Computed values

DFT (LDA) predicts that a 2D form of KOsOBr₄ (#12) (number of layers: 2) has a WF of 6.53 eV.
TASK gives the (10-10) ScPdGa surface (#189) (18.9 Å thick film) a WF of 3.27 eV.
DFT-PBEsol gives the (010) ScTiGe₄ surface (#38) (3.7 Å thick film) a WF of 4.47 eV.
r2SCAN+rVV10 predicts that an arsenic-for-selenium substitution in a sheet of ScSbSeTe₂ (on 1 of 4 sublattice sites) (remark: doubtful) has a WF of 5.36 eV.
HSEsol predicts that the (110) orthorhombic Ti₃Sn surface (10.0 Å thick film) has a WF of 4.69 eV.
r2SCAN+SOC gives the (111) Ti₃In surface (#221) (9.5 Å thick film) a WF of 4.36 eV.
r2SCAN+rVV10 predicts that the (100) SrCo₂N₂ surface (#140) (9.0 Å thick film) has a WF of 3.45 eV.
mTASK predicts that a (100)-oriented film of MgSnP (thickness: approx. 9 Å, indexing: ordered cell, substitution: In for outermost Mg) (remark: doubtful) has a WF of 4.13 eV.